Computed values

formula; system; method; remark; Arrhenius activation energy of molecular desorption at 250 °C [eV]; log10 of the rate constant for non-dissociative desorption in s⁻¹ at 150 °C; log10 of the rate constant for non-dissociative desorption in s⁻¹ at 250 °C; log10 of the rate constant for non-dissociative desorption in s⁻¹ at 350 °C
amorphous SiO2 with 4.1 OH per nm²; "(1-ethyl-1,4-cyclohexadiene)(ethylbenzene)ruthenium adsorbed on a full inhibitor layer of acetic acid (bound by AcOH + OH* → C2H3O2* + H2O; 3.4 per nm²), 1.45 nm² cell"; transition-state theory on HSE06-D3(BJ)//r2SCAN+rVV10; "not checked against measurements; one patch of a glass that a learned potential made; the slab has a lower form; with estimated vibrations"; 0.74; 10.3; 12.0; 13.1